Computed values

* Ti(OiPr)4 adsorbed on bare Ir(111), adsorbed as the whole molecule, 0.63 per square nanometre: rev-vdW-DF2 min. d(O–Ir), adsorbate O to surface Ir 2.21 Å